Simulation summary

1. LiRh₂Zr [P4/mmm, tetragonal], shear strain of +2.4% between the [110] and [001] directions: GGA-PBEsol electronic DOS in a window of about ±0.2 eV centered on the Fermi energy 0.454 states/eV per atom, mean Fermi velocity ⟨v_F⟩ 5.030 10⁵ m/s, total energy per atom referenced to zero strain 1.904 meV/atom, shear stress σ_s 1.733 GPa
2. Sn₃Ge₂Si [P3m1, trigonal]: DFT-LDA electronic DOS in a window of about ±0.2 eV centered on the Fermi energy 0.034 states/eV per atom